Computed values

1. zircon-type gadolinium(III) arsenate: r²SCAN largest atomic moment 6.88 μB, magnetisation 0.00 T, lead of parallel spins over the best other order -1 meV per magnetic atom
2. CeAl2 (space group Fd-3m): r²SCAN largest atomic moment 0.94 μB, size of the spin polarisation at Fermi level 39 %; vs observed: ordered moment = 0.89 μB (for Ce, maximum value in modulated-moment structure)
3. half-Heusler TiCoSn: r²SCAN largest atomic moment 1.01 μB, magnetisation 0.00 T, size of the spin polarisation at Fermi level 0.0 %, lead of parallel spins over the best other order -21 meV per magnetic atom; vs observed: saturation moment per atom = 0.119 μB (C1_b half-Heusler)
4. Ac2NiCrO6 (space group I4/m): r²SCAN+U largest atomic moment 1.76 μB, magnetisation 0.38 T, lead of parallel spins over the best other order 17 meV per magnetic atom
5. FeCoSi (space group P-3m1): GGA-PBE largest atomic moment 2.77 μB, magnetisation 1.03 T, size of the spin polarisation at Fermi level 9 %, lead of parallel spins over the best other order 32 meV per magnetic atom
6. GaCrF6 (space group R-3): r²SCAN largest atomic moment 2.40 μB, magnetisation 0.38 T, lead of parallel spins over the best other order 1 meV per magnetic atom
7. Co3Mn7O16 (space group Pm): r²SCAN+U largest atomic moment 4.00 μB, magnetisation 0.61 T, lead of parallel spins over the best other order -38 meV per magnetic atom
8. MnRhBi (space group F-43m): r²SCAN largest atomic moment 4.10 μB, magnetisation 0.00 T, size of the spin polarisation at Fermi level 0.0 %, lead of parallel spins over the best other order -9.3 meV per magnetic atom